First-principles data

Formula  Space group  System  Method  Remark  Result
W2C  P-31m  H trapped at a vacancy of C, the lowest of the inequivalent C sites, H next to 6 W  r2SCAN meta-GGA  rough, from a coarse k-mesh  relaxation volume -3.7 Å³
SiO2 (amorphous)  -  reaction Si-O + H2O → Si-OH + H-O of one molecule with one Si-O bond, one bond chosen as representative, 1.63 Å long, coordination 4 O at the attacked Si and 2 Si at the leaving O, angle at that O 142°  PBE0-D3(BJ) on r2SCAN+rVV10 geometries  not checked against measurements; a learned potential made the glass  energy of the molecule beside the bond before it reacts (relative to the free gas and the empty glass) -0.38 eV
an isolated pair of neutral Ti and Kr atoms  -  lowest electronic state found, relative to the separate atoms  scalar-relativistic ωB97M-V  not checked against measurements  interaction energy (1.2 Å apart) 60.28 eV; interaction energy (1.3 Å apart) 41.40 eV; interaction energy (1.4 Å apart) 28.73 eV; interaction energy (1.5 Å apart) 19.93 eV; interaction energy (1.6 Å apart) 13.83 eV; interaction energy (1.8 Å apart) 6.643 eV
2H-MoSe2  P63/mmc  interstitial N  HSE06 hybrid DFT  a lower state may be missing; this method missed its lab check  highest stable charge 1 e; lowest stable charge -1 e
gas-phase reaction TeMe(OSiMe3) → TeMe + OSiMe3  -  -  a collision-limit estimate on r2SCAN-D4//PBE0-D3(BJ)  not checked against measurements; spin-orbit coupling is treated only roughly  log10 of an upper bound on the high-pressure rate constant in s⁻¹ (200 °C) -9.3; log10 of an upper bound on the high-pressure rate constant in s⁻¹ (300 °C) -4.4; log10 of an upper bound on the high-pressure rate constant in s⁻¹ (400 °C) -1.0
the Σ3 (11-1)/(-1-15)[1-10] asymmetric tilt grain boundary in L12 Al3Sc  -  -  r2SCAN meta-GGA  -  radius of the largest interstitial hole, to the nearest nucleus 2.20 Å
wurtzite GaN  P63mc  Ge on Ga's site next to a vacancy of N, in its lowest form at each charge  DD-r2SCAN  not checked against measurements  transition level above valence band (+1/0) 2.79 eV; pressure coefficient of the transition level's height above the valence band (+1/0) -2 meV/GPa; pressure coefficient of the transition level's depth below the conduction band (+1/0) 39 meV/GPa
IrCp adsorbed on Ir(111) precovered with 5.8 O per nm²  -  cell cross-section 1.03 nm^2  rev-vdW-DF2  -  net Bader charge on the adsorbate 0.38 e; work function change on adsorption -1.37 eV; highest harmonic wavenumber of the adsorbate 3158 cm-1
the gas-phase reaction WO(NMe2)4 → W(O)H(NMe2)3 + MeN=CH2  -  -  transition-state theory on ωB97M-V//PBE0-D3(BJ)  not checked against measurements  log10 of the high-pressure rate constant in s⁻¹ (200 °C) -5.0; log10 of the high-pressure rate constant in s⁻¹ (300 °C) -1.9; log10 of the high-pressure rate constant in s⁻¹ (400 °C) 0.2
aqueous reaction of [MoOF5]⁻ with H2O to give [MoOF5(OH)]²⁻ and H⁺  -  -  ωB97M-V/C-PCM//B3LYP-D4 with no outer waters and a literature proton hydration energy  the same calculation in ωB97M-V/SMD missed its lab check  pKa at 25 °C 13.1
LaRhIn  P-62m  r2SCAN structure  HSE06 + Boltzmann transport with a constant mean free path  the same calculation in r2SCAN missed its lab check; a component's sign depends on the scattering that is assumed  ordinary weak-field Hall coefficient at 295 K (negative if electron-like) (field along a) -1.58 ×10⁻¹⁰ m³/C; ordinary weak-field Hall coefficient at 295 K (negative if electron-like) (field along c) 0.074 ×10⁻¹⁰ m³/C; ordinary weak-field Hall coefficient at 295 K (negative if electron-like) (averaged over directions) -1.03 ×10⁻¹⁰ m³/C
AlCl* → Al* + Cl* on Mo(111)  -  -  harmonic transition-state theory on r2SCAN+rVV10//rev-vdW-DF2  the same calculation in rev-vdW-DF2 missed its lab check on barriers  log10 of the forward rate constant in s⁻¹ (200 °C) 10.9; log10 of the forward rate constant in s⁻¹ (300 °C) 11.2; log10 of the forward rate constant in s⁻¹ (400 °C) 11.4; log10 of the backward rate constant in s⁻¹ (300 °C, per site at unit coverages) 6.9; log10 of the reaction probability per collision from the gas (300 °C) 0.0
pair of neutral Ti and In atoms in vacuum  -  lowest state found, impact parameter b = 0, vs. Ecm  scalar-relativistic r2SCAN  not checked against measurements; r2SCAN's free Ti atom has a configuration that isn't the lowest in CCSD(T)  distance of closest approach (at 1 eV) 2.064 Å; distance of closest approach (at 3 eV) 1.928 Å; distance of closest approach (at 10 eV) 1.681 Å; distance of closest approach (at 30 eV) 1.405 Å; distance of closest approach (at 100 eV) 1.100 Å
HfO2:Sc (Pca2₁, 12.5% cation-site substitution, 3.12% of O sites vacant for charge balance)  -  0 GPa, Hf28Sc4O62 quasirandom supercell, single configuration  r2SCAN meta-GGA  not checked against measurements  Hill bulk modulus 212 GPa; Hill shear modulus 102 GPa
amorphous InGaZnO4 cooled from the melt at 270 K/ps  -  O atom (of a hydroxyl; neighbours Ga at 1.91 Å (which has 3 O), In at 2.31 Å (6 O), In at 2.44 Å (5 O); H at 1.016 Å; 1.02 Å from the defect) at interstitial H (charge -1; as a hydroxyl; nearest metals Ga at 2.3 Å, Ga at 2.6 Å, In at 2.9 Å, Ga at 2.9 Å and Zn at 3.0 Å)  LAK on r2SCAN geometries  such values missed their lab check; a learned potential made the glass; metals trap two of the electrons, and in HSE06 such forms are almost never as stable as charge +1; includes a lasting rearrangement of the glass  quadrupole coupling C_Q of ¹⁷O 4.82 MHz; field-gradient asymmetry η 0.77
amorphous Si3N4 with 4.3 NH2 and 4.3 NH per nm²  -  reaction [C5H7O2]* + MoCl5 → Cl* + [C5H7O2]MoCl4 at a full inhibitor layer of acetylacetone (enol) (bound by Hacac + NH2* → C5H7O2* + NH3; 3.4 per nm²), 1.16 nm² cell  optB88-vdW//r2SCAN+rVV10  not checked against measurements; its edge-sharing tetrahedra may be unusually reactive; one patch of a glass that a learned potential made; the slab has a lower form  reaction energy (from the separated reactants to the adsorbed products) -0.26 eV; reaction energy (from the separated reactants to the separated products) -0.54 eV
heavily tellurium-doped GaAs (F-43m, 1.4×10²¹ dopant atoms/cm³ on 6.25% of the arsenic sites)  -  neutral dopants in a periodic supercell, lattice constants fixed at the undoped r2SCAN values, -43m site symmetry  r2SCAN meta-GGA  not checked against measurements  mean nearest-neighbor distance of Te 2.677 Å; displacement of Te from the lattice site 0.00 Å; mean nearest-neighbor distance of the replaced atom in the undoped host 2.454 Å
NiAl(110) surface carrying 8.7 adsorbed nitrogen atoms per nm², with no adsorbates beforehand  -  removal of one surface atom as Ni(g), 0.92 nm^2 surface supercell  r2SCAN+rVV10  not checked against measurements; a rebuilt layer, which a real surface needn't reach; an upper bound; r2SCAN+rVV10's magnetism here may be an artefact; this coverage is unstable against its neighbours, or a lower structure was missed  removal energy (at the easiest site found, with any ligands taken from the surface) 4.72 eV
reaction RuHCl(CO)3* + H* → RuCl(CO)3* + H2* on the Ru(0001) surface  -  -  harmonic transition-state theory on r2SCAN+rVV10//rev-vdW-DF2  the same calculation in rev-vdW-DF2 missed its lab check on barriers; only an estimate, as no saddle converged  log10 of the backward rate constant in s⁻¹ (300 °C, per site at unit coverages) 7.4
reaction TiCl4(g) + 5/2 SiH4(g) → TiSi2(s) + 1/2 SiCl2(g) + 7/2 H2(g) + 3 HCl(g)  -  -  ωB97M(2) with measured sublimation enthalpies and rev-vdW-DF2's formation energy of the solid  the same calculation in ωB97M-V missed its lab check  reaction enthalpy at 298 K 2.03 eV
free-standing (01-11) film of 4 cation layers cut from hexagonal (P-3m1) La2O3  -  clean slab, indexed to a 3.9 × 3.9 × 6.1 Å bulk cell  r2SCAN+rVV10  not checked against measurements  mean bond length in cation layer 1 (counted from the surface, mean of both faces) 2.409 Å; mean bond length in cation layer 2 (counted from the surface, mean of both faces) 2.443 Å
bare m-WO3(001) surface  -  ordered monolayer of the thiol C11H24S (R-SH → RS* + H*, R = undecyl, H* on a surface anion)  r2SCAN+rVV10 on rev-vdW-DF2 geometries  not checked against measurements; a small difference, which magnifies errors; at one density or more, protons moved, so the layer isn't quite the equation's product  reaction energy per added molecule (on going from 1.84 to 3.69 per nm², negative if favourable) -1.9 eV
amorphous TiO2 with 4.1 OH per nm²  -  bis(2,4-dimethylpentadienyl)ruthenium adsorbed, 1.46 nm² cell  r2SCAN+rVV10  one patch of a glass that a learned potential made  shortest distance from the molecule's Ru to the surface's H 2.64 Å; net Bader charge of the adsorbed molecule 0.09 e
surface dissociation of adsorbed N2 to 2 adsorbed N atoms on the aluminum-terminated (110) facet of Al3Ti  -  -  RPBE//rev-vdW-DF2  -  energy of the transition state relative to the gas-phase reactant 0.48 eV